DFT results

K2MgPd2 in P4/nmm by PBEsol -> formation energy -0.18 eV/atom